Simulation summary

Crystal, System, Method, Shortest bond length from Ru to ammonia [Å], Longest bond length from Ru to ammonia [Å], Bond length from Ru to hydroxide [Å], Bond length from Ru to water [Å]
aqueous [Ru(NH3)4(OH)(H2O)]⁺, "octahedral, singlet", B3LYP-D4/C-PCM with no outer waters, 2.109, 2.151, 2.148, 2.237